| crystal | symmetry | case | theory | result | lab value |
|---|---|---|---|---|---|
| Mg2In2Se5 | P-3m1 | - | rev-vdW-DF2 | volume 26.0 Å³/atom | - |
| hexagonal RaPb3O4 | P-62c | - | HSE06 | calculated smallest direct gap 2.94 eV; calculated band gap with SOC 2.86 eV; ρ 8.57 g/cm^3; E_compound − E_competing phases -18 meV per atom | - |
| otavite (cadmium carbonate) | R-3c | - | Boltzmann equation in r2SCAN | Wigner coherence term as a fraction of the total lattice thermal conductivity at room temperature (r2SCAN, Boltzmann transport) 6.84 %; r2SCAN anisotropy ratio (max/min) of the lattice thermal conductivity κL at room temperature 1.09; lattice thermal conductivity along the least conductive direction at room temperature (r2SCAN) 4.10 W/(m·K); average frequency-normalised phonon broadening at room temperature at the r2SCAN level 2.5 %; orientation-averaged phonon thermal conductivity at room temperature from r²SCAN Boltzmann transport calculations 4.36 W/(m·K) | - |
| orthorhombic CaCoGeO4 | Pnma | - | r2SCAN+U | bulk elastic modulus 111 GPa | - |
| NiAs-type barium oxide | P63/mmc | - | HSE06 | calculated bandgap 3.80 eV | BaO (rocksalt, Fm-3m): band gap = 4.0 eV |
| rhombohedral indium sulfide | R-3c | - | phonons at Γ and the response to a field (r2SCAN) | εs (AMSET input) 18.8; ħω_po 35 meV | - |
| Sc2Rh3Ge5 | Cmc21 | - | r2SCAN | bulk elastic modulus 140 GPa | - |
| monoclinic Zr2(AsO4)2(SO4) | Pc | - | HSE06 | calculated bandgap 6.39 eV | - |
| cubic BaPdAs | P213 | - | r2SCAN | magnetization M 0.00 μB/atom | - |
| Sc3BO6 | Pnma | - | r2SCAN+rVV10 | pressure coefficient of the mean refractive index 0.46 10⁻³ per GPa; maximum stress-optic coefficient 4.96 per TPa; max. AOFM for longitudinal acoustic waves 0.26 10⁻¹⁵ s³/kg; highest value of the Brillouin figure n⁷p²/(ρv) 37.5 10⁻⁹ m² s/kg | - |
| monoclinic Cu2MgSiSe3S | Cm | - | r2SCAN+rVV10 | magnetization M 0.00 μB/atom | - |
| orthorhombic CdZn2Te3 | Imm2 | - | r2SCAN+rVV10 | shear modulus μ 20 GPa; modulus of elasticity in tension 54 GPa | - |
| tetragonal LiBiPd2O4 | P4/nmm | - | HSE06 | calculated bandgap 1.75 eV | - |
| tetragonal Zr4In5 | I4/mmm | (100) surface plane | r2SCAN | surface energy γ 1.35 J/m^2 | - |
| monoclinic Ag2Ga2TeSe3 | C2 | - | r2SCAN, static, by perturbation theory | static SHG d_max (parallel polarizations) 101.83 pm/V; powder-averaged static SHG coefficient 62.531 pm/V | - |
| monoclinic Sr3MoO6 | P21/c | - | HSE06 | calculated smallest direct gap 3.97 eV; ρ 5.17 g/cm^3; E_compound − E_competing phases 7 meV per atom | - |